Computed values

[r2SCAN] CsCl-type uranium antimonide (110), 13.0 Å film: E_surf = 0.64 J/m2
[PBEsol] WTiO4 (I-4m2), F substituting for O (next to 2 Ti and 1 W), 12.5% F: near-Fermi-level density of states (DOS, window half-width ≈ 0.4 eV) = 0.193 states/eV per atom
[vdW-DF-C09] BaLaAu2Sn2 (P-3m1), (11-20) surface, 9.6 Å film: work function Φ = 3.29 eV
[LDA] MgZn6O7 (R3m) (remark: doubtful: it includes the strain energy of another functional's geometry): heat of formation = -1.85 eV per atom